Computed values

We ran N12 on the (11-20) facet of Cs3K2AuAs2 (space group R-3m) (11.9-Å-thick slab) and found that its computed E_gap is 0.19 eV.
When Mo_Ti (14-fold site) in Ti3SiC (space group Cmcm) (site fraction 1/18) is calculated with PBEsol, the ΔE_sub is 0.51 eV.
We ran MACE-MPA-0 (machine-learned potential) on CdHg2ZnS4 (space group P3m1) and found that its single-crystal elastic constant C44 is 14.55 GPa, its Poisson's ratio (Voigt–Reuss–Hill average) is 0.352, its speed of sound (longitudinal, polycrystalline) is 3.546 km/s, its polycrystalline transverse sound velocity is 1.694 km/s and its elastic Debye temperature θD is 193.7 K.
We ran PBEsol on SrAgVTe3 (space group P21/m) and found that its speed of sound (longitudinal, polycrystalline) is 3.243 km/s, its polycrystalline transverse sound velocity is 1.747 km/s and its elastic Debye temperature θD is 195.9 K.
We ran PBEsol on Fe6CoNi (space group R-3m) and found that its electronic density of states near the Fermi level (within about 0.4 eV) is 0.917 states/eV per atom, its spin polarization around the Fermi energy is -27.91 % and its largest on-site spin moment is 2.654 μ_B.
When Se_O (site 3 of 3) in Na2TeO3 (disodium tellurite) (space group P21/c) (site fraction 1/24) is calculated with r²SCAN, the ΔE_sub is 2.97 eV.
We ran HSE06 on the (010) facet of CdHg2S3 (space group Imm2) (12.4-Å-thick slab) and found that its ionization potential is 6.35 eV.
When an atomically thin sheet of FeRhSe2 (space group P-4m2) (N = 2 layers) is calculated with rev-vdW-DF2, the WF is 4.08 eV.
We ran r²SCAN on SrPtAlGaSi (space group C2) and found that its cell volume per atom is 19.7 Å3/atom.
We ran r²SCAN on TiRu4Si2Ge (space group Pmmm) and found that its elastic Debye temperature θD is 476.1 K.
When the (10-10) surface of Zr3Pt2AuAl3 (space group P-62m) (17.7 Å film) is calculated with LDA, the WF is 3.44 eV.
When In3GaAl2P6 (space group Cm) is calculated with PBEsol, the direction-averaged hole mass mh (harmonic mean) is 0.234 m₀.
When the (10-10) facet of Sc3RuCo2Sn3 (space group P-62m) (6.4-Å-thick slab) is calculated with PBEsol, the WF is 3.86 eV.
We ran r2SCAN+rVV10 on Nb_Ta in D022 TaPd3 (space group I4/mmm) (site fraction 1/9) and found that its ΔE_sub is 0.18 eV.
When a neutral Sb vacancy (next to 2 Ba, 3 Ga and 1 Sn) in BaGaSnSb3 (space group P21/m) (24-atom cell) is calculated with MS-B86bl, the electronic density of states near the Fermi level (within about 0.4 eV) is 0.359 states/eV per atom.
When the (010) facet of SrRhBi (space group P21/m) (9.0-Å-thick slab) is calculated with SG4 (remark: doubtful: it includes the strain energy of another functional's geometry), the surface energy σ is 0.90 J m-2.
When Si substituting for Al (8-fold site) in MoRu5Al4 (space group P4/mmm) (1 in 16) is calculated with r²SCAN, the electronic density of states near the Fermi level (within about 0.4 eV) is 0.629 states/eV per atom.
We ran PET-OMat-S (machine-learned potential) on S_Sb (site 1 of 7) in In7GaAsSb7 (space group Cm) (site fraction 1/21) and found that its ΔE_sub is -0.47 eV.
When neutral Al_Ga in InGaAlN3 (space group P3m1) (24-atom supercell, elemental reference states) is calculated with PBEsol, the formation energy is -1.68 eV.
When Pt4CoCuAl6 (space group I4/mmm) is calculated with AM05 (remark: doubtful: it includes the strain energy of another functional's geometry), the ΔE_mix vs. P4/mmm Pt2CoAl3 and P4/mmm Pt2CuAl3 is 5.120 meV atom⁻¹.
When the (001) surface of CoRuP2 (space group P21/m) (17.3 Å film) is calculated with r2SCAN+rVV10, the electronic density of states near the Fermi level (within about 0.2 eV) is 0.413 states/eV per atom.
When Hf2Mo2C3Si (space group P3m1) is calculated with LAK (remark: doubtful: it includes the strain energy of another functional's geometry), the enthalpy of formation is -0.45 eV/atom.
We ran r²SCAN on the (11-20) facet of NaFeO6I (space group P312) (5.0-Å-thick slab) and found that its electron affinity χ is 5.53 eV.
We ran GW (G0W0@HSE06) on O substituting for N (site 2 of 3) in GaAl5N5P (space group R3) (1 in 10) (remark: doubtful) and found that its computed largest energy gap near the Fermi level is 1.742 eV.